Calculated properties

Formula, System, Theory, Remark, ΔH of reaction at 298 K [kJ/mol]
gas-phase reaction MoCl5 + cyclo[OSiH2OSiH2OSiH2OSiH2] → Mo(OSiH2OSiH2OSiH2OSiH2Cl)Cl4, second reactant: a molecular model of a siloxane ring of four Si; surface modeled: silica, PBE0-D3(BJ)//ωB97X-D3(BJ), "not checked against measurements; the new group bends back onto the metal, which a surface may not allow", -46.1
the gas-phase protolysis Ta(OH)2Cl3 + H2O → Ta(OH)3Cl2 + HCl, -, CCSD(T)//ωB97X-D3(BJ), the same calculation in ωB97M-V missed its lab check on transition metals' reaction enthalpies, -2.6